DFT results

Cl_O defect in melt-quenched amorphous InGaZnO$_{4}$ (quench rate: 3 K/ps), E$_{F}$ = E$_{CBM}$, chemical potentials from ½Cl$_{2}$ and ½O$_{2}$, O site with Zn–O bonds of 2.02 and 2.10 Å and In–O bonds of 2.07 and 2.12 Å before substitution by HSE06 (remark: a learned potential made the glass; not checked against measurements; one site in one model; the ion has left its site, so it's more like an interstitial near a neutral vacancy; includes a lasting rearrangement of the glass) => E$_{f}$ (q = -1) 3.19 eV
gaseous Sb(NH2)2, name: diamidoantimony by CCSD(T)//ωB97X-D3(BJ) (remark: not checked against measurements) => vertical IE 6.86 eV, adiabatic ionization potential 6.42 eV, vertical EA 0.39 eV, EA_ad 0.96 eV, vertical detachment energy of the anion 1.14 eV
ionizing electron–GaH$_{2}$(AsH$_{3}$) collision producing GaH$_{2}$ + AsH$_{3}$⁺ + 2e in the gas phase by PBE0-D3(BJ)//ωB97X-D3(BJ) (remark: not checked against measurements) => 0 K thermochemical threshold energy 10.12 eV
a-Al$_{2}$O$_{3}$ with F coverage of 7.2 nm⁻², C atom (bonded to 3 H and O) of intact adsorbed MeOH, coverage 0.90 × 10¹⁴ cm⁻² by HSE06 ΔSCF on r2SCAN+rVV10 geometries (remark: its lab check passed, but had no case like this; one small patch, and a learned potential made the glass; the surface is metastable, as it has a lower form) => C 1s core ionization energy (relative to the vacuum level of the surface with no adsorbate, calibrated using one experimental peak) 293.73 eV